We ran LDA on r2SCAN+rVV10 geometries on a vacuum-separated HfO2 (101) slab containing 8 cation planes and constructed from the non-centrosymmetric orthorhombic structure (space group Pca2_1) (1 × (2 Cl in place of one O) on each side of the 36 Å² cell, polar c-axis, sides named by the as-cut polarization direction) (remark: not checked against measurements; the film left that phase as it relaxed, and what it became depends on the search) and found that its slab excess energy over the bulk crystal and isolated HCl and H2O at 0 K, divided by the combined area of both faces is 0.712 J/m^2, its energy above the monoclinic bulk (space group P21/c), with HCl and H2O referenced to the free molecules at 0 K is 250.7 meV per cation, its reaction energy ΔE_r of the pristine film with HCl, releasing H2O, per O replaced by 2 Cl (negative if favourable) is -3.394 eV and its ΔE_vac (P+ surface minus P− surface) is -0.01 eV.
When H adatom on Ru(0001) is calculated with r2SCAN+rVV10//rev-vdW-DF2 (remark: the same calculation in rev-vdW-DF2 missed its lab check), the E_form (ref. H2(g)) is -0.73 eV.
We ran r2SCAN-D4//ωB97X-D3(BJ) on gaseous NiH(dmap) (name: (1-dimethylamino-2-propoxo)hydridonickel) (remark: not checked against measurements) and found that its vertical ionisation energy (VIE) is 7.82 eV, its adiabatic ionisation energy is 7.42 eV, its electron affinity (vertical) is 0.52 eV, its EA_ad is 0.77 eV and its vertical detachment energy (VDE) of the anion is 0.99 eV.
We ran binary-encounter-Bethe (BEB) theory on Hartree-Fock orbitals with an ωB97M-V threshold on gaseous SnMeEt (name: ethyl(methyl)tin) (remark: not checked against measurements) and found that its total ionization cross section at an incident electron energy of 8 eV is 0.0598 Å², its total ionization cross section at an incident electron energy of 10 eV is 0.785 Å², its total ionization cross section at an incident electron energy of 12 eV is 1.72 Å², its total ionization cross section at an incident electron energy of 15 eV is 3.15 Å², its total ionization cross section at an incident electron energy of 20 eV is 6.30 Å² and its total ionization cross section at an incident electron energy of 30 eV is 10.3 Å².
When P21/c ZrO2 co-doped with 6.25% La and 6.25% Ga on the cation sublattice, charge-compensated by vacancies on 3.12% of O sites (fully relaxed Zr28La2Ga2O62 supercell, one special quasi-random structure) is calculated with r2SCAN (remark: not checked against measurements; the polar phase is strongly distorted), the energy difference from the polar Pca2_1 phase, E − E(Pca2_1) is -22.6 meV per formula unit.
We ran RPBE//rev-vdW-DF2 on the reaction NH3* + F* → NH2* + HF* on Si-terminated PtSi(011) (axes b < a < c) (remark: the saddle is mainly another motion than the bond's breaking; the top lies below the separated reactants or products) and found that its energy barrier measured from the isolated adsorbed reactants is 1.39 eV.
We ran optB88-vdW//rev-vdW-DF2 on SiH3N(CH3)2(ads) → N(CH3)2(ads) + SiH3(ads) on δ-Ni2Si(100) with Ni termination, axes b < a < c (remark: the same calculation in rev-vdW-DF2 missed its lab check; it probably has a faster way to split) and found that its E_TS − E_IS, with the adsorbed reactant as initial state is 0.89 eV and its apparent activation barrier, referenced to the gas-phase reactant is -1.27 eV.
We ran HSE06 on substitutional N at the O site in amorphous InGaZnO4 (at an O site originally bonded to Ga at 1.92 Å, Zn at 2.00 Å, Ga at 2.11 Å, In at 2.25 Å) (remark: a learned potential made the glass; not checked against measurements, and a related check on crystals missed; one site in one model) and found that its ΔE_rxn of O vacancy filling (½N2 reference, charge 0 → -1, E_F = E_C, negative when favored) is -0.47 eV and its ΔE_rxn of O vacancy filling (½N2 reference, charge +2 → -1, E_F = E_C, negative when favored) is -0.11 eV.